Simulation summary

the gas-phase reaction InMe(NH2)2 → InMe(NH2) + NH2 was studied in a collision-limit estimate on PBE0-D3(BJ) (remark: not checked against measurements), where its log10 of an upper bound on the high-pressure rate constant in s⁻¹ (200 °C) equals -14.1, its log10 of an upper bound on the high-pressure rate constant in s⁻¹ (300 °C) equals -8.4 and its log10 of an upper bound on the high-pressure rate constant in s⁻¹ (400 °C) equals -4.4.
the gas-phase reaction Rh(EtCp)(cod) → Rh(cod) + EtCp (cod: 1,5-cyclooctadiene) was studied in a collision-limit estimate on ωB97M-V//PBE0-D3(BJ) (remark: not checked against measurements; unsure, as CCSD(T) disagrees), where its log10 of an upper bound on the high-pressure rate constant in s⁻¹ (200 °C) equals -21.3, its log10 of an upper bound on the high-pressure rate constant in s⁻¹ (300 °C) equals -13.8 and its log10 of an upper bound on the high-pressure rate constant in s⁻¹ (400 °C) equals -8.6.
Within a collision-limit estimate on ωB97M(2)//PBE0-D3(BJ), the gas-phase reaction Pd(hfac)2 → Pd(hfac) + hfac (hfac: hexafluoroacetylacetonato) (remark: not checked against measurements; the functionals disagree widely) is found to have a log10 of an upper bound on the high-pressure rate constant in s⁻¹ (200 °C) of -16.9, a log10 of an upper bound on the high-pressure rate constant in s⁻¹ (300 °C) of -9.9 and a log10 of an upper bound on the high-pressure rate constant in s⁻¹ (400 °C) of -5.1.
the gas-phase reaction Zr(CF3)(OMe)3 → Zr(CF3)(OMe)2 + OMe was studied in a collision-limit estimate on PBE0-D3(BJ) (remark: not checked against measurements; a species has a lower, rearranged form), where its log10 of an upper bound on the high-pressure rate constant in s⁻¹ (200 °C) equals -31.7, its log10 of an upper bound on the high-pressure rate constant in s⁻¹ (300 °C) equals -22.7 and its log10 of an upper bound on the high-pressure rate constant in s⁻¹ (400 °C) equals -16.4.